Simulation summary

When In2Se3S2 (No. 8) is calculated with rev-vdW-DF2, the energy of formation is -0.30 eV per atom.

We ran N12 on Ta6Pt7 (R-3m) and found that its energy of formation is -0.40 eV per atom.

We ran N12 on SrIrPdO6 (No. 149) and found that its energy of formation is -1.04 eV per atom.

We ran DFT (r2SCAN) on Al3B2Sb5 (No. 119) and found that its energy of formation is 0.13 eV per atom.

We ran hybrid DFT (HSE06) on Nb3Ru4Pt (No. 139) (remark: doubtful: it includes the strain energy of another functional's geometry) and found that its energy of formation is -0.39 eV per atom.

When AlCu5 (No. 10) is calculated with DFT-PBEsol, the energy of formation is -0.09 eV per atom.

When Ag7Au2Sn3 (No. 156) is calculated with PET-OMat-S (machine-learned potential), the energy of formation is 0.04 eV per atom.

When Mo5Ru3Ni2 (No. 8) is calculated with DFT-PBEsol, the energy of formation is 0.10 eV per atom.

We ran DFT (r2SCAN) on Au4Cu2Li3 (No. 12) (remark: doubtful: it includes the strain energy of another functional's geometry) and found that its energy of formation is -0.32 eV per atom.

When In3AlNAs3 (No. 156) is calculated with SCAN (remark: doubtful: it includes the strain energy of another functional's geometry), the energy of formation is -0.17 eV per atom.

When In4NSb3 (I-42m) is calculated with DFT (r2SCAN), the energy of formation is -0.09 eV per atom.

When Pt7Ni5 (No. 25) is calculated with hybrid DFT (HSE06) (remark: doubtful: it includes the strain energy of another functional's geometry), the energy of formation is -0.31 eV per atom.

We ran SOGGA on VCr2Mn3 (No. 123) (remark: doubtful: it includes the strain energy of another functional's geometry) and found that its energy of formation is -0.08 eV per atom.

We ran PET-OMAD-S (machine-learned potential) on Ti3Si4Ge2 (C2) and found that its energy of formation is -0.59 eV per atom.

We ran DFT (LDA) on InGa4As3Sb2 (Imm2) (remark: doubtful: it includes the strain energy of another functional's geometry) and found that its energy of formation is -0.19 eV per atom.

We ran optB88-vdW on ZrTaSnS6 (No. 8) and found that its energy of formation is -1.17 eV per atom.